single Ru adatom at a close-packed step on the Pt(100) surface; r²SCAN+rVV10; energy at the step's foot relative to the terrace: -0.205 eV